Simulation summary

When an adsorbed layer of SiH on Si-terminated C54-TiSi2(111) (surface cell area 1.36 nm²) is calculated with rev-vdW-DF2 (remark: the surface itself rearranges), the work function (13.2 per nm²) is 4.41 eV and the mean Bader charge per adsorbate (13.2 per nm²) is -0.10 e.
When an adlayer of iPr-amd on Ni/Si-terminated NiSi(010) (axes b < a < c) (1.73 nm² cell, iPr-amd: N,N'-diisopropylacetamidinate) is calculated with rev-vdW-DF2, the work function (0.6 per nm²) is 3.93 eV, the mean Bader charge per adsorbate (0.6 per nm²) is -0.91 e, the work function (1.2 per nm²) is 3.26 eV, the mean Bader charge per adsorbate (1.2 per nm²) is -0.95 e, the work function (1.7 per nm²) is 2.89 eV and the mean Bader charge per adsorbate (1.7 per nm²) is -0.91 e.